Simulation summary

bare rutile TiO2(110), ordered monolayer of the alcohol C18H38O (R-OH → RO* + H*, R = octadecyl, H* on a surface anion) | optB88-vdW on rev-vdW-DF2 geometries (remark: not checked against measurements; sensitive to the slab's thickness; a small difference, which magnifies errors; at one density or more, protons moved, so the layer isn't quite the equation's product) | reaction energy per added molecule (on going from 2.61 to 3.49 per nm², negative if favourable) -3.7 eV
bare (10-10)-oriented AlN surface, ordered monolayer of the phosphonic acid C11H23O3P (R-PO(OH)2 → RPO3H* + H*, R = undec-10-enyl, H* on a surface anion) | r2SCAN+rVV10 on rev-vdW-DF2 geometries (remark: not checked against measurements; a small difference, which magnifies errors; at one density or more, protons moved, so the layer isn't quite the equation's product; at one density or more, the molecules pull a cation off the surface, and may etch it) | reaction energy per added molecule (on going from 3.24 to 4.32 per nm², negative if favourable) -4.1 eV
bare (-111) surface of the monoclinic polymorph of HfO2, ordered monolayer of the carboxylic acid C7HF5O2 (R-COOH → RCOO* + H*, R = pentafluorophenyl, H* on a surface anion) | r2SCAN+rVV10 on rev-vdW-DF2 geometries (remark: not checked against measurements; a small difference, which magnifies errors) | reaction energy per added molecule (on going from 2.29 to 3.44 per nm², negative if favourable) -3.0 eV
bare (100)-oriented TiN surface, ordered monolayer of the phosphonic acid C12H24F3O3P (R-PO(OH)2 → RPO3H* + ½ H2, R = 12,12,12-trifluorododecyl) | BEEF-vdW on rev-vdW-DF2 geometries (remark: not checked against measurements; a small difference, which magnifies errors) | reaction energy per added molecule (on going from 3.20 to 3.74 per nm², negative if favourable) -2.5 eV | reaction energy per added molecule (on going from 3.74 to 4.48 per nm², negative if favourable) -3.7 eV